Calculations on a sheet of TiPS4 with PBEsol yield an electron work function of 4.98 eV. With PBE+U, we obtain for MnMg2Ca2O5 in R-3m an enthalpy of formation of -2.89 eV per atom. Calculations on CoWHf in Fmmm with PBEsol yield a N(E) within ~0.2 eV of E_F of 0.810 states/eV per atom. Calculations on Pb3Cd2Se5 in C2/m (+1% biaxial strain in the (001) plane) with HSE06@PBE yield a theoretical energy gap of 0.91 eV. With MACE-MPA-0 (machine-learned potential), we obtain for ScInN2 in R-3m an enthalpy of formation of -0.81 eV per atom. With PBE+D3(BJ), we obtain for Nb2PdS3Se3 in Cm an atomic volume of 19.8 A^3/atom. With LDA, we obtain for MoWB4 in R-3m a N(E) within ~0.4 eV of E_F of 0.283 states/eV per atom. With revTPSS, we obtain for Fe3Mo3ZrGe6 in Cmm2 (+3.6% shear deformation between [010] and [100]) (remark: not the ground state) a total magnetic moment per atom of 0.56 μB/atom.